{"compound": "Cs₂CdHgBr₆", "space_group": "P-3m1", "method": "r²SCAN0", "remark": "doubtful: it includes the strain energy of another functional's geometry", "energy of mixing from CsCdBr3 and CsHgBr3 in the P63/mmc structure [meV/atom]": -0.288}